First-principles data

According to G0W0 with the Bethe-Salpeter equation (from r2SCAN), CaAuTiNbO6 (space group R3) (remark: estimated for the indirect exciton, with the direct one at 2.83 eV) has a calculated optical bandgap at the G0W0/BSE level of 2.53 eV.
According to G0W0 with the Wannier-Mott model (from r2SCAN), Ga2AlP3 (space group I-4m2) (remark: estimated for the indirect exciton, with the direct one at 2.72 eV, and with the binding by the Wannier-Mott model) has a calculated optical bandgap at the G0W0/BSE level of 2.47 eV.
At the G0W0 with the Bethe-Salpeter equation (from r2SCAN) level, SnSiF6 (space group R-3m) (remark: estimated for the indirect exciton, with the direct one at 7.65 eV) shows a calculated optical bandgap at the G0W0/BSE level of 7.36 eV.
At the G0W0 with the Bethe-Salpeter equation (from r2SCAN) level, GeSe2S8O18F6 (space group P-1) shows a calculated optical bandgap at the G0W0/BSE level of 3.16 eV, a lowest direct excitonic transition energy from G₀W₀ and the Bethe–Salpeter equation of 3.17 eV and a calculated exciton binding energy Eb accounted for in the optical band gap of 1.54 eV.
At the G0W0 with the Bethe-Salpeter equation (from r2SCAN) level, Cs3Rb5(SH)4I4 (space group R3m) shows a calculated optical bandgap at the G0W0/BSE level of 4.89 eV, a lowest direct excitonic transition energy from G₀W₀ and the Bethe–Salpeter equation of 4.89 eV and a calculated exciton binding energy Eb accounted for in the optical band gap of 1.17 eV.
Measurements on Lu2O3 (Ia-3) find a band gap of 5.5 eV. At the G0W0 with the Bethe-Salpeter equation (from r2SCAN) level, Lu2O3 (space group Pbcn) (remark: estimated for the indirect exciton, with the direct one at 6.13 eV) shows a calculated optical bandgap at the G0W0/BSE level of 5.99 eV.
According to G0W0 with the Bethe-Salpeter equation (from r2SCAN), ZnBe4(CN2)5 (space group I-4) has a calculated optical bandgap at the G0W0/BSE level of 5.41 eV and a calculated exciton binding energy Eb accounted for in the optical band gap of 0.76 eV.
At the G0W0 with the Bethe-Salpeter equation (from r2SCAN) level, InAlO3 (space group P63/mmc) (remark: estimated for the indirect exciton, with the direct one at 4.89 eV) shows a calculated optical bandgap at the G0W0/BSE level of 4.46 eV.